Simulation summary

P21/c ZrO2 with 6.25% of the cations replaced by Y and 6.25% by Ta, clamped to the polar phase's (001) plane at +2% biaxial strain, in its own lowest orientation, one quasi-random Zr28Y2Ta2O64 cell by r²SCAN+rVV10 -> average QTAIM atomic charge of Y 2.24 e, average QTAIM atomic charge of Zr 2.68 e, average QTAIM atomic charge of Ta 3.03 e, average QTAIM atomic charge of O -1.34 e
Y-doped, O-deficient tetragonal ZrO2 (P42/nmc) with Y on 6.25% of cation sites and compensating vacancies on 1.56% of O sites, clamped to the polar phase's (111) plane at -1% biaxial strain, in its own lowest orientation, one quasi-random Zr30Y2O63 cell by r²SCAN+rVV10 -> average QTAIM atomic charge of Y 2.26 e, average QTAIM atomic charge of Zr 2.69 e, average QTAIM atomic charge of O -1.35 e
antipolar Pbca polymorph of HfO2 co-substituted with yttrium (12.5% of metal sites) and cerium (6.25% of metal sites) and compensated by oxygen vacancies (3.12% of oxygen sites), stress-free, one quasi-random Hf26Y4Ce2O62 cell by r²SCAN+rVV10 -> average QTAIM atomic charge of Y 2.25 e, average QTAIM atomic charge of Hf 2.72 e, average QTAIM atomic charge of Ce 2.40 e, average QTAIM atomic charge of O -1.36 e
antipolar Pbca polymorph of HfO2 containing 6.25% yttrium in its cation sublattice and 3.12% fluorine in its anion sublattice, stress-free, one quasi-random Hf30Y2O62F2 cell by r²SCAN+rVV10 -> average QTAIM atomic charge of Y 2.26 e, average QTAIM atomic charge of Hf 2.73 e, average QTAIM atomic charge of O -1.37 e, average QTAIM atomic charge of F -0.82 e
O-deficient, Y-doped monoclinic Hf0.5Zr0.5O2 (P21/c), 6.25% of cation sites holding Y and 1.56% of O sites empty for charge neutrality, clamped to the polar phase's (001) plane at -2% biaxial strain, in its own lowest orientation, one quasi-random Hf15Zr15Y2O63 cell by r²SCAN+rVV10 -> average QTAIM atomic charge of Y 2.23 e, average QTAIM atomic charge of Hf 2.71 e, average QTAIM atomic charge of Zr 2.67 e, average QTAIM atomic charge of O -1.35 e
Y-doped, O-deficient tetragonal ZrO2 (P42/nmc) with Y on 12.5% of cation sites and compensating vacancies on 3.12% of O sites, clamped to the polar phase's (111) plane at 0% biaxial strain, in its own lowest orientation, one quasi-random Zr28Y4O62 cell by r²SCAN+rVV10 (remark: the tetragonal cell is distorted, and is tetragonal only on average) -> average QTAIM atomic charge of Y 2.27 e, average QTAIM atomic charge of Zr 2.69 e, average QTAIM atomic charge of O -1.36 e
O-deficient, Y-doped monoclinic HfO2 (P21/c), 12.5% of cation sites holding Y and 3.12% of O sites empty for charge neutrality, clamped to the polar phase's (111) plane at +2% biaxial strain, in its own lowest orientation, one quasi-random Hf28Y4O62 cell by r²SCAN+rVV10 -> average QTAIM atomic charge of Y 2.24 e, average QTAIM atomic charge of Hf 2.71 e, average QTAIM atomic charge of O -1.37 e
polar orthorhombic (Pca21) HfO2 with Y on 12.5% of the cation sites, Si on 6.25% of the cation sites and compensating vacancies on 3.12% of the O sites, stress-free, one quasi-random Hf26Y4Si2O62 cell by r²SCAN+rVV10 (remark: the polar phase is strongly distorted) -> average QTAIM atomic charge of Y 2.26 e, average QTAIM atomic charge of Hf 2.72 e, average QTAIM atomic charge of Si 3.30 e, average QTAIM atomic charge of O -1.39 e
monoclinic (P21/c) ZrO2 where Y and Ti occupy 12.5% and 6.25% of the cation sites and compensating vacancies occupy 3.12% of the O sites, stress-free, one quasi-random Zr26Y4Ti2O62 cell by r²SCAN+rVV10 -> average QTAIM atomic charge of Y 2.24 e, average QTAIM atomic charge of Zr 2.67 e, average QTAIM atomic charge of Ti 2.32 e, average QTAIM atomic charge of O -1.34 e
monoclinic (P21/c) HfO2 where Y and Ti occupy 6.25% and 3.12% of the cation sites and compensating vacancies occupy 1.56% of the O sites, stress-free, one quasi-random Hf29Y2TiO63 cell by r²SCAN+rVV10 -> average QTAIM atomic charge of Y 2.24 e, average QTAIM atomic charge of Hf 2.72 e, average QTAIM atomic charge of Ti 2.31 e, average QTAIM atomic charge of O -1.36 e
P42/nmc-phase ZrO2 with 6.25% Y and 3.12% Ce cation substitution, compensated by vacancies on 1.56% of the O sites, stress-free, one quasi-random Zr29Y2CeO63 cell by r²SCAN+rVV10 -> average QTAIM atomic charge of Y 2.26 e, average QTAIM atomic charge of Zr 2.69 e, average QTAIM atomic charge of Ce 2.42 e, average QTAIM atomic charge of O -1.35 e
O-deficient, Y-doped monoclinic HfO2 (P21/c), 6.25% of cation sites holding Y and 1.56% of O sites empty for charge neutrality, clamped to the polar phase's (001) plane at +2% biaxial strain, in its own lowest orientation, one quasi-random Hf30Y2O63 cell by r²SCAN+rVV10 -> average QTAIM atomic charge of Y 2.23 e, average QTAIM atomic charge of Hf 2.72 e, average QTAIM atomic charge of O -1.37 e
monoclinic (P21/c) HfO2 with Y on 6.25% of the cation sites, Gd on 6.25% of the cation sites and compensating vacancies on 3.12% of the O sites, stress-free, one quasi-random Hf28Y2Gd2O62 cell by r²SCAN+rVV10 -> average QTAIM atomic charge of Y 2.24 e, average QTAIM atomic charge of Hf 2.71 e, average QTAIM atomic charge of Gd 2.20 e, average QTAIM atomic charge of O -1.37 e
HfO2, tetragonal, S.G. P42/nmc, cation sites 3.12% Y and 3.12% Nb, stress-free, one quasi-random Hf30YNbO64 cell by r²SCAN+rVV10 -> average QTAIM atomic charge of Y 2.26 e, average QTAIM atomic charge of Hf 2.74 e, average QTAIM atomic charge of Nb 2.84 e, average QTAIM atomic charge of O -1.36 e
Y-doped, O-deficient tetragonal Hf0.5Zr0.5O2 (P42/nmc) with Y on 18.8% of cation sites and compensating vacancies on 4.69% of O sites, stress-free, one quasi-random Hf13Zr13Y6O61 cell by r²SCAN+rVV10 (remark: the tetragonal cell is distorted, and is tetragonal only on average; nearer to cubic than to tetragonal) -> average QTAIM atomic charge of Y 2.26 e, average QTAIM atomic charge of Hf 2.73 e, average QTAIM atomic charge of Zr 2.69 e, average QTAIM atomic charge of O -1.38 e
tetragonal (P42/nmc) HfO2 with Y on 18.8% of the cation sites and compensating vacancies on 4.69% of the O sites, stress-free, one quasi-random Hf26Y6O61 cell by r²SCAN+rVV10 (remark: the tetragonal cell is distorted, and is tetragonal only on average; nearer to cubic than to tetragonal) -> average QTAIM atomic charge of Y 2.26 e, average QTAIM atomic charge of Hf 2.73 e, average QTAIM atomic charge of O -1.39 e
polar orthorhombic (Pca21) Hf0.5Zr0.5O2 with Y on 12.5% of the cation sites and Nb on 12.5% of the cation sites, stress-free, one quasi-random Hf12Zr12Y4Nb4O64 cell by r²SCAN+rVV10 -> average QTAIM atomic charge of Y 2.25 e, average QTAIM atomic charge of Hf 2.73 e, average QTAIM atomic charge of Zr 2.69 e, average QTAIM atomic charge of Nb 2.87 e, average QTAIM atomic charge of O -1.34 e
Y-doped, O-deficient tetragonal HfO2 (P42/nmc) with Y on 6.25% of cation sites and compensating vacancies on 1.56% of O sites, stress-free, one quasi-random Hf30Y2O63 cell by r²SCAN+rVV10 -> average QTAIM atomic charge of Y 2.26 e, average QTAIM atomic charge of Hf 2.74 e, average QTAIM atomic charge of O -1.38 e
HfO2:(Y,Ta) in the polar Pca2₁ phase, on 3.12% and 3.12% of cation sites respectively, stress-free, one quasi-random Hf30YTaO64 cell by r²SCAN+rVV10 -> average QTAIM atomic charge of Y 2.25 e, average QTAIM atomic charge of Hf 2.73 e, average QTAIM atomic charge of Ta 3.04 e, average QTAIM atomic charge of O -1.36 e
antipolar Pbca polymorph of Hf0.5Zr0.5O2 co-substituted with yttrium (6.25% of metal sites) and scandium (6.25% of metal sites) and compensated by oxygen vacancies (3.12% of oxygen sites), stress-free, one quasi-random Hf14Zr14Y2Sc2O62 cell by r²SCAN+rVV10 -> average QTAIM atomic charge of Y 2.25 e, average QTAIM atomic charge of Hf 2.72 e, average QTAIM atomic charge of Zr 2.68 e, average QTAIM atomic charge of Sc 2.12 e, average QTAIM atomic charge of O -1.36 e
polar orthorhombic (Pca2_1) ZrO2, Y on 6.25% of cation sites, Ga on 6.25% of cation sites, compensating O vacancies on 3.12% of O sites, stress-free, one quasi-random Zr28Y2Ga2O62 cell by r²SCAN+rVV10 -> average QTAIM atomic charge of Y 2.26 e, average QTAIM atomic charge of Zr 2.68 e, average QTAIM atomic charge of Ga 2.00 e, average QTAIM atomic charge of O -1.35 e
antipolar orthorhombic (Pbca) Hf0.5Zr0.5O2 with Y on 6.25% of the cation sites, compensating vacancies on 1.56% of the O sites and uncompensated vacancies on 3.12% of the O sites, stress-free, one quasi-random Hf15Zr15Y2O61 cell by r²SCAN+rVV10 -> average QTAIM atomic charge of Y 2.19 e, average QTAIM atomic charge of Hf 2.67 e, average QTAIM atomic charge of Zr 2.58 e, average QTAIM atomic charge of O -1.36 e
non-polar orthorhombic (Pbcn) HfO2 with Y on 12.5% of the cation sites, Ge on 6.25% of the cation sites and compensating vacancies on 3.12% of the O sites, stress-free, one quasi-random Hf26Y4Ge2O62 cell by r²SCAN+rVV10 -> average QTAIM atomic charge of Y 2.23 e, average QTAIM atomic charge of Hf 2.73 e, average QTAIM atomic charge of Ge 2.50 e, average QTAIM atomic charge of O -1.37 e
monoclinic (P21/c) HfO2 with Y on 6.25% of the cation sites and Ta on 6.25% of the cation sites, stress-free, one quasi-random Hf28Y2Ta2O64 cell by r²SCAN+rVV10 -> average QTAIM atomic charge of Y 2.24 e, average QTAIM atomic charge of Hf 2.72 e, average QTAIM atomic charge of Ta 3.04 e, average QTAIM atomic charge of O -1.36 e
P21/c ZrO2 with 3.12% of the cations replaced by Y and 3.12% by Nb, stress-free, one quasi-random Zr30YNbO64 cell by r²SCAN+rVV10 -> average QTAIM atomic charge of Y 2.24 e, average QTAIM atomic charge of Zr 2.68 e, average QTAIM atomic charge of Nb 2.87 e, average QTAIM atomic charge of O -1.34 e
antipolar Pbca-ZrO2 with 12.5% of the host cations replaced by yttrium and 12.5% by niobium, stress-free, one quasi-random Zr24Y4Nb4O64 cell by r²SCAN+rVV10 -> average QTAIM atomic charge of Y 2.25 e, average QTAIM atomic charge of Zr 2.69 e, average QTAIM atomic charge of Nb 2.88 e, average QTAIM atomic charge of O -1.33 e